Calculated properties

WC predicts that the Cu-Al compound Cu5Al (P3m1) has a density of states within about 0.4 eV of the Fermi level of 0.308 states/eV per atom. PBEsol gives a substitutional Sn impurity at the Sb site (SnSb) in Sc2AsSb (P6_3/mmc) (1 out of 8) a density of states within about 0.4 eV of the Fermi level of 0.362 states/eV per atom.